DFT results

Within HSE06+D3, ordered In₀.₈₇₅Ga₀.₁₂₅Se (space group R3m, No. 160) is found to have a theoretical band gap of 1.3 eV. ordered LiBr₀.₅I₀.₅ (space group I-42d, No. 122) was studied in r2SCAN+D4, where its theoretical band gap equals 5.0 eV. the Ga₂Mo₂Ti(100) surface (space group P4/mbm, No. 127) (d_slab = 13.3 Å) was studied in hybrid DFT (HSE06), where its theoretical band gap equals 0.0 eV. Within hybrid DFT (HSE06), the (110) surface of CoNiCu (space group P4mm) (6.9 Å film) is found to have a theoretical band gap of 0.0 eV. Within DFT (PBEsol), the TiZr₂Mg(110) surface (space group P4/mmm, No. 123) (d_slab = 6.4 Å) is found to have a theoretical band gap of 0.0 eV. Within DFT (r2SCAN), the AlIn₄As₃Sb₂(11-20) surface (space group R3m, No. 160) (d_slab = 4.4 Å) is found to have a theoretical band gap of 1.7 eV. Within HISS, Zn₄HgSeTe₄ (space group Cm, No. 8) is found to have a theoretical band gap of 1.7 eV. the AgAuZr₂(110) surface (space group P4mm, No. 99) (d_slab = 7.4 Å) was studied in hybrid DFT (HSE06), where its theoretical band gap equals 0.0 eV. The (100) surface of La3GeN (space group P4/mbm) (7.0 Å film) was studied in hybrid DFT (HSE06), where its theoretical band gap equals 0.0 eV. Al₃Ga₂PAs₄ (space group Imm2, No. 44) was studied in hybrid DFT (HSE06), where its theoretical band gap equals 2.1 eV. Within HISS, the (100) surface of MgZn2S2Te (space group Imm2) (8.0 Å film) is found to have a theoretical band gap of 3.0 eV. Within DSH, HfH₂S₂ (space group C2/m, No. 12) is found to have a theoretical band gap of 2.6 eV.